compound & space group & system & functional & remark & result \\
\hline
PZT 50/50 & P4mm, #99 & fluorine interstitial defect & DFT (r2SCAN) & with one O atom pushed out of its site & V(host + one F atom) − V(host) 2.3 Å3 \\
Ti4TaN4 & I4/m & interstitial F & DFT (r2SCAN) & with one N atom pushed out of its site & V(host + one F atom) − V(host) 5.4 Å3 \\
Co1 Fe6 Si1 & P4/mmm, #123 & fluorine interstitial defect & DFT (r2SCAN) & - & V(host + one F atom) − V(host) 17.2 Å3; net cell magnetic moment change ΔM for one added F atom 2 Bohr magnetons \\
iridium trioxide & R-3c, #167 & fluorine interstitial defect & DFT (r2SCAN) & with one O atom pushed out of its site & V(host + one F atom) − V(host) 19.7 Å3 \\